When Hf2CN (I41/amd) is calculated with HSE06 hybrid DFT (remark: doubtful: it includes the strain energy of another functional's geometry), the E_f is -1.5 eV per atom.

When Cs2ZnSnTeSe3 (Cm) is calculated with HSE06 hybrid DFT, the E_f is -0.9 eV per atom.

When the (010) surface of CoMnS3 (P21/m) (6.5 Å film) is calculated with GGA-PBEsol (remark: doubtful), the workfunction is 5.3 eV.

When BaPbHfNbO6 (F-43m) is calculated with MACE-MPA-0 (machine-learned potential), the average volume per atom is 14 Å³ per atom.

When TaCo (P21/m) is calculated with HSE06 hybrid DFT, the DOS near EF (about ±0.4 eV) is 0.329 states/eV per atom.

When Sr2SiF8 (C2/m) is calculated with HSE06 hybrid DFT, the a is 9.712 angstrom, the b-axis length is 7.406 angstrom, the length of lattice vector c is 4.659 angstrom, the calculated density is 3.737 g cm⁻³, the mean distance to the closest neighbouring atom is 1.942 angstrom and the lattice angle β of the conventional cell is 109.6 °.

We ran optB88-vdW on TiTaC2 (I41/amd) and found that its DOS near EF (about ±0.4 eV) is 0.291 states/eV per atom.

When CuTiGe (I4/mmm) is calculated with GGA-PBEsol, the DOS near EF (about ±0.4 eV) is 0.430 states/eV per atom.